PET-OMat-S (machine-learned potential) gives HfWTi2C4 (No. 47) a cell volume per atom of 10.8 Å³ per atom.